Al₅Cu₃NiCo (space group P4mm) by PBEsol+DMFT → largest persistent d-electron local moment in the paramagnet 0.315 μB, maximum instantaneous local moment of a d shell 1.322 μB, mass enhancement m*/m 1.363
Nb2Ru (space group P-3m1), neutral Nb vacancy (next to 2 Nb and 6 Ru), 54-atom cell, Ru-rich by PET-OMat-S (machine-learned potential) → defect formation enthalpy ΔH_f 2.32 eV
GaPd₂RhSc₄(101̄0) surface (space group R3̄m), slab thickness = 4.0 Å by DFT-PBEsol → density of states within about 0.2 eV of the Fermi energy 0.765 states/eV per atom
iridium, film, in (0001) orientation,, ~13 Å thick, outermost Ir replaced by Pt by TASK → density of states within about 0.2 eV of the Fermi energy 1.153 states/eV per atom
Zr2InN, (11-20) film, about 10 Å thick (on the ordered crystal's own axes), with Ga for the outermost In by DFT-PBEsol → E_vac − E_F 3.24 eV
ZnRu₅Nb₄(101) surface (space group P4/mmm), slab thickness = 12.3 Å by DFT-PBEsol → specific surface energy 2.77 J/m²
ZrNbMn4 (space group F-43m), neutral Nb-on-Mn antisite, 24-atom cell by r2SCAN+rVV10 → density of states within about 0.4 eV of the Fermi energy 0.801 states/eV per atom, spin polarization near the Fermi level 26.92 %, total spin magnetic moment of the cell 20.35 μB, maximum local spin moment 2.130 μB
Sr2MgGa3Sn4 (space group P-4m2), neutral Sn vacancy (site 3 of 3), 30-atom cell, from the pure elements by DFT-PBEsol (remark: doubtful: a label or description may not fit the structure that was computed) → defect formation enthalpy ΔH_f 0.59 eV
SnMgRb₂Te₄ (space group I4̄2m) by DFT (LDA) → formation energy -0.76 eV/atom
In₂Au₂Ni₃(0001) surface (space group R3̄m), slab thickness = 13.3 Å by DFT (LDA) → density of states within about 0.2 eV of the Fermi energy 0.546 states/eV per atom
NbScGe, film, in (001) orientation,, thickness: approx. 7 Å, indexing: ordered cell, substitution: Sb for outermost Sc by BEEF-vdW → calculated electronic band gap 0.00 eV
Al₃Ni₄Hf (space group P4/mmm), neutral Hf monovacancy (V_Hf), supercell size: 32 atoms, reference: pure elements by DFT-HSE06 (remark: doubtful: it includes the strain energy of another functional's geometry) → defect formation enthalpy ΔH_f 2.88 eV